* Ni(CO)2 adsorbate on a Ni/Si-terminated NiSi(010) slab (bulk axes b < a < c): rev-vdW-DF2 nearest-neighbour Ni_ads–Si_surf distance 2.27 Å, shortest adsorbate-surface Ni-Ni bond length 2.44 Å, nearest-neighbour C_ads–Ni_surf distance 1.86 Å, maximum Ni-C bond length within the adsorbate 2.01 Å, maximum C-O bond length within the adsorbate 1.17 Å